First-principles data

| formula | symmetry | system | functional | result |
|---|---|---|---|---|
| cotunnite HfO2 | Pnma | Eu on Hf's site, in the growth that favours it most | r²SCAN with HSE06 band edges | formation energy at the VBM for charge state 0 2.51 eV; formation energy at the VBM for charge state -1 3.44 eV; formation energy at the VBM for charge state -2 7.34 eV; formation energy at the VBM for charge state -3 12.61 eV |
| α-O7V2Zn2 | - | O-site F, 8f position, fractional coordinates 0.22, 0.42, 0.11, synthesis conditions most favouring the defect | r²SCAN with HSE06 band edges | formation energy at the VBM for charge state +1 -2.03 eV; formation energy at the VBM for charge state 0 0.62 eV; formation energy at the VBM for charge state -1 5.61 eV |